Compound  Symmetry  Theory  Remark  E − E(Pnnm) [meV/atom]
strontium chloride SrCl2  I4_1/amd  PBEsol  -  14.02
arsenopyrite-type CoSb2  -  PET-OMat-S (machine-learned potential)  -  -12.68
manganese sulfide MnS2  Fd-3m  MACE-MPA-0 (machine-learned potential)  -  -20.32
manganese zinc telluride MnZnTe2  P-4m2  PBEsol  not the ground state; doubtful: it includes the strain energy of another functional's geometry  -86.68